DFT results

[r2SCAN meta-GGA] SiC [P6₃mc], 4H, uniaxial compressive stress along [101̄0]: Young's modulus (at small strain) = 503 GPa
[RPBE] Ni [Fm3̄m], C–vacancy complex, FM, C coordinated by 6 Ni: shortest C-Ni distance = 1.85 Å, distance of C from the nearest ideal Ni site (an occupied one) = 1.75 Å, distance of C from the nearest vacated Ni site = 3.0 Å
[PBEsol on r²SCAN geometries] InP [P6₃mc], shear displacement of 1/3[1̄21̄0] across the (101̄0) slip plane, d = 2.41 Å between the atomic planes on either side of the cut (remark: not checked against measurements): unstable stacking fault energy (relaxed only along the normal) = 913 mJ/m²
[HSE06 on r²SCAN geometries] restructured a-Si₃N₄ with NH₂ and NH, one impact of a neutral 25 eV Ar atom, incident along the normal, aimed at a point 0.1 Å from the middle of the widest gap between the top atoms, on a line that passes 1.87 Å from H 2.1 Å below the top and 0.54 Å from N 3.1 Å below the top, slab at 0 K, at the moment of the greatest force on the projectile (remark: not checked against measurements; one trajectory, not a mean; a learned potential made the glass): potential energy (relative to the slab at rest and the projectile far away) = 9.32 eV
[scalar-relativistic r²SCAN] lithium–beryllium neutral-atom pair in isolation, most stable electronic state found: energy of the next electron configuration found above the lowest (1.1 Å apart) = 0.46 eV, energy of the next electron configuration found above the lowest (1.2 Å apart) = 0.11 eV, energy of the next electron configuration found above the lowest (1.3 Å apart) = 0.25 eV, energy of the next electron configuration found above the lowest (1.4 Å apart) = 0.58 eV, energy of the next electron configuration found above the lowest (1.5 Å apart) = 0.87 eV, energy of the next electron configuration found above the lowest (1.6 Å apart) = 0.63 eV
[ωB97M-V//ωB97X-D3(BJ)] gaseous TaCl4(C2H4), name: tetrachloro(ethylene)tantalum (remark: not checked against measurements): adiabatic ionization energy = 7.21 eV
[r²SCAN + SOC + Boltzmann transport with a constant mean free path] HfB₁₂ [Fm3̄m], r2SCAN-relaxed structure (remark: the same calculation in r2SCAN missed its lab check): ordinary weak-field Hall coefficient at 295 K (negative if electron-like) = -2.28 ×10⁻¹⁰ m³/C
[rev-vdW-DF2] C(CH₂CH₃)(O)CHCHCHCHCH ring adsorbed on Mo(110): shortest bond from adsorbate O to surface Mo = 2.11 Å, shortest bond from adsorbate C to surface Mo = 2.20 Å, longest C-C bond length within the adsorbate = 1.53 Å, C-O bond length within the adsorbate = 1.50 Å